Computed values

DD-PBE0 on HSE06 geometries gives a Ge–Zn defect pair (Ge<sub>Al</sub>–Zn<sub>Al</sub>) in wurtzite aluminum nitride (space group P6<sub>3</sub>mc) (charge +1, spin 1/2, about C1 symmetry, nucleus: Al with 4 N at 1.86 to 1.90 Å, 1.9 Å from the atom with the most spin) (remark: the isotropic part lacks core polarization) an a<sub>iso</sub>(²⁷Al) of -24.8 MHz and an axial part b of the aluminum-27 hyperfine interaction (A∥ = A<sub>iso</sub> + 2b) of 1.18 MHz.
HSE predicts that a N–vacancy defect pair (N<sub>O</sub>–v<sub>O</sub>) in theta-alumina (charge 0, spin 1/2, on the O site with 3 Al at a mean 1.83 Å and the O site with 4 Al at a mean 1.93 Å, about Cs symmetry, nucleus: Al with 3 O at 1.75 to 1.78 Å, with the most spin) (remark: this charge is never the stable one; the isotropic part lacks core polarization) has an a<sub>iso</sub>(²⁷Al) of 593 MHz and an axial part b of the aluminum-27 hyperfine interaction (A∥ = A<sub>iso</sub> + 2b) of 32.9 MHz.